DFT results

formula	symmetry	system	method	remark	result
breathing pyrochlore CuInCr4Se8	-	UUDD spin arrangement	HSE06 hybrid DFT	-	calculated minimum vertical band gap 1.023 eV; largest local spin magnetic moment μ_spin 3.047 μB
FeCoPI	-	two-dimensional (2D) nanosheet, biaxial in-plane strain ε = +3%	DFT-LDA	doubtful	ΔE vs. the undeformed cell 18.45 meV/atom; average in-plane stress σ2D (+ tensile, − compressive) 2.775 N/m
C4H8Cl2N8Zn	P21/c	-	PBEsol+D3	-	calculated minimum vertical band gap 4.549 eV
W18O49	P2/m	+0.75% biaxial strain in the (001) plane	HSE06 hybrid DFT	doubtful: the cell isn't fully relaxed	density of states N(E) averaged over approximately EF ± 0.4 eV 0.160 states/eV per atom; ΔE vs. the undeformed cell 2.295 meV/atom; average in-plane stress (tensile positive) 3.814 GPa
face-centered cubic argon	-	P = 4 GPa	r2SCAN+D3(BJ)	doubtful	mean atomic volume 26.0 A^3/atom
CsCdIrCl6	P312	-	HSEsol	doubtful	directionally averaged hole effective mass (harmonic mean) 2.691 m₀
LaCu4Sn2	I4/mcm	-	PET-OMat-S (machine-learned potential)	-	elastic tensor component C44 32.21 GPa; νH 0.307; polycrystalline longitudinal sound velocity 4.123 km s⁻¹; polycrystalline transverse sound velocity 2.177 km s⁻¹; elastic Debye temperature θD 273.8 K
RbK2Cu3P2	R-3m	ε = +2.25% along [11-20], all other strain components zero	DFT-LDA	doubtful	directionally averaged hole effective mass (harmonic mean) 0.869 m₀